Crystal, Case, Theory, Remark, Result
bare Si(100) in the p(2×2) buckled-dimer reconstruction, "S atom (bonded to C, and to Si of the surface) of intact adsorbed COS, coverage 0.85 per nm²", r2SCAN+rVV10, "partly dissociated, with a bond stretched by over 18%", bond length S-C 1.86 Å; bond length S-Si (to the surface) 2.18 Å; height above the adsorbate-free surface's top heavy atom 1.8 Å
"(0001) face of wurtzite-structure ZnO after hydroxylation, carrying 5.6 OH bridges per nm²", "S atom (in C2H5S; bonded to C, and to 2 Zn of the surface) of the adsorbed product of the step OH* + EtSH → SEt* + H2O, coverage 0.92 per nm²", r2SCAN+rVV10, the slab has an unscreened polarization field; the product may have lower forms, bond length S-C 1.83 Å; shortest bond length S-Zn (to the surface) 2.40 Å; longest bond length S-Zn (to the surface) 2.44 Å; height above the adsorbate-free surface's top heavy atom 0.6 Å
"bixbyite-phase In2O3(111) after hydroxylation, with 3.4 OH/nm² in bridging positions", "S atom (in C2H5S; bonded to C, and to In of the surface; accepting 2 H bonds from O) of reacted EtSH (split into C2H5S (on In) and H (on O)), coverage 0.56 per nm²", r2SCAN+rVV10, other products may be lower, bond length S-C 1.84 Å; bond length S-In (to the surface) 2.53 Å; shortest hydrogen-bond length from H to its acceptor (accepted from O) 2.36 Å; height above the adsorbate-free surface's top heavy atom 0.9 Å
bare Co(0001) surface, "S atom (in C2H5S; bonded to C, and to 3 Co of the surface) of reacted EtSH (split into C2H5S (on Co) and H (on Co)), coverage 1.19 per nm²", r2SCAN+rVV10, other products may be lower, bond length S-C 1.85 Å; shortest bond length S-Co (to the surface) 2.18 Å; longest bond length S-Co (to the surface) 2.24 Å; height above the adsorbate-free surface's top heavy atom 1.7 Å